First-principles data

rev-vdW-DF2 gives O2* → 2 O* on Cl-precovered Ru(0001) (5.9 Cl/nm²) (surface cell area 1.02 nm²) (remark: this method missed its lab check on clean surfaces' barriers; any barrier to entering the layer is left out) an energy of the transition state relative to the gas-phase reactant of -1.77 eV.

optB88-vdW//rev-vdW-DF2 gives N2H4* → NH2NH* + H* on Mo(321) precovered with 6.3 Br/nm² (surface cell area 1.11 nm²) (remark: the same calculation in rev-vdW-DF2 missed its lab check on clean surfaces' barriers; the barrier may be too high, as the path starts above the reactants' lowest state; any barrier to entering the layer is left out) an energy of the transition state relative to the gas-phase reactant of -0.78 eV.